Calculated properties

- In2TeS2 in I41md, electrons: HSE06+SOC max. power factor/τ (Seebeck magnitude ≥ 100 μV/K, T = 900 K) 9.7 ×10¹⁰ W/(m K² s)
- Bi2Ti4O11 in C2/m, electrons: r2SCAN+SOC maximum power factor divided by relaxation time at 300 K 9.0 ×10¹⁰ W/(m K² s), maximum power factor divided by relaxation time at 600 K 20 ×10¹⁰ W/(m K² s), maximum power factor divided by relaxation time at 900 K 27 ×10¹⁰ W/(m K² s)
- rhombohedral KSbP₂O₈ in R3̄, negative charge carriers (e⁻): r2SCAN+SOC maximum power factor divided by relaxation time at 300 K 3.8 ×10¹⁰ W/(m K² s), maximum power factor divided by relaxation time at 600 K 8.4 ×10¹⁰ W/(m K² s), maximum power factor divided by relaxation time at 900 K 11 ×10¹⁰ W/(m K² s)
- ZrW2O8 in P-3m1, holes: r2SCAN+SOC maximum power factor divided by relaxation time at 300 K 24 ×10¹⁰ W/(m K² s), maximum power factor divided by relaxation time at 600 K 30 ×10¹⁰ W/(m K² s), maximum power factor divided by relaxation time at 900 K 30 ×10¹⁰ W/(m K² s)
- AgCuIn2Te4 in I-4, holes: HSE06+SOC maximum power factor divided by relaxation time at 300 K 5.1 ×10¹⁰ W/(m K² s), maximum power factor divided by relaxation time at 600 K 14 ×10¹⁰ W/(m K² s), maximum power factor divided by relaxation time at 900 K 30 ×10¹⁰ W/(m K² s)
- monoclinic Bi₃AsSe₃ in P2₁/m, holes in the valence band: HSE06+SOC maximum power factor divided by relaxation time at 300 K 8.4 ×10¹⁰ W/(m K² s), maximum power factor divided by relaxation time at 600 K 27 ×10¹⁰ W/(m K² s), maximum power factor divided by relaxation time at 900 K 48 ×10¹⁰ W/(m K² s)
- rock-salt TmSb, negative charge carriers (e⁻): hybrid DFT (HSE06) maximum power factor divided by relaxation time at 300 K 1.0 ×10¹⁰ W/(m K² s), maximum power factor divided by relaxation time at 600 K 4.1 ×10¹⁰ W/(m K² s), maximum power factor divided by relaxation time at 900 K 9.0 ×10¹⁰ W/(m K² s)
- tetragonal zinc tin arsenide ZnSnAs₂ in P4̄m2, negative charge carriers (e⁻): HSE06+SOC max. power factor/τ (Seebeck magnitude ≥ 100 μV/K, T = 300 K) 3.3 ×10¹⁰ W/(m K² s), max. power factor/τ (Seebeck magnitude ≥ 100 μV/K, T = 900 K) 22 ×10¹⁰ W/(m K² s)